DFT results

With r²SCAN+DMFT at 600 K with U = 3.4 eV and a fixed double counting, paramagnetic, with an assumed rate for phonons, we obtain for Co3Pt (space group I4/mmm) (u: 3.4, double counting: fixed, bands: r2scan, kelvin: 600) (remark: with mostly assumed scattering) a DMFT-calculated dc resistivity in the PM phase at 600 K of 19 micro-ohm cm. With r²SCAN+U, we obtain for NiV2O5 (space group Cmcm) a G of 43 GPa and a Young's modulus of 114 GPa. With r²SCAN+rVV10, we obtain for TiP2O7 (space group P21/c) a G of 47 GPa and a Young's modulus of 97 GPa. With DFT-r2SCAN, we obtain for BeSiF6 (space group R-3) a magnetic moment of 0.00 μB/atom. With DFT-PBEsol, we obtain for MgNi2H4 (space group Cmcm) a density of 4.97 g/cm3, an E_compound − E_competing phases of 69 meV per atom and a density of states at the Fermi level of 0.15 per eV per atom. With r²SCAN+rVV10 with independent particles and HSE06's gap, we obtain for LiSiB6 (space group Cmce) (gap: HSE06, wavelength: 350, thickness: 500) a difference in optical absorption threshold between polarizations of 0.04 eV, an α(350 nm) of 7.92 per μm, a maximum theoretical power conversion efficiency (PCE) of a solar absorber layer 500 nm thick of 4.6 % and an IPA optical dielectric constant of 7.80. Calculations on LaZn3Si (space group I4mm) (spin-orbit: if heavy) with phonons alone in r²SCAN, at 300 K yield a ρ_ph(300 K) from r2SCAN with any SOC correction of 23.93 micro-ohm cm and a 300 K mean free path of conduction electrons of 9.9 nm. With Boltzmann equation in PET-OMat, on a structure that the potential relaxed and DFT didn't, we obtain for TbBO3 (space group R-3c) (temperature: 300) a MLIP-BTE ⟨κ_lat⟩ at 300 K of 4.93 W/m-K, a MLIP-BTE lattice thermal conductivity κ_L in the best-conducting direction at 300 K of 5.24 W/m-K, a MLIP-BTE phonon thermal conductivity at 300 K, minimised over all directions of 4.78 W/m-K, an anisotropy factor κ_lat(max)/κ_lat(min) at T = 300 K from the BTE with MLIP force constants of 1.10, an isotopically pure mean κ_L at 300 K (MLIP, BTE) of 5.00 W/m-K and a mean relative phonon linewidth at 300 K (BTE, machine-learning potential) of 2.52 %.